Nb6Mo4CoRu in I4/mmm by DFT-LDA => density of states within about 0.4 eV of the Fermi level 0.815 states/eV per atom, largest spin moment on one atom 0.000 μB
Cr2V in I4/mmm, tetragonal by TM => calculated band gap 0.00 eV
Zn3Cd2SSe4 in R3m, rhombohedral by GGA-PBEsol => formation energy -0.63 eV per atom
Zn5MgGeO8 in Immm, orthorhombic by r²SCAN => density 6.015 g/cm³, mean distance to the nearest neighbour 2.018 Å, lattice constant a 5.992 Å, lattice constant b 5.997 Å, lattice constant c 8.479 Å, mean distance from Mg to its 6 nearest neighbours 2.112 Å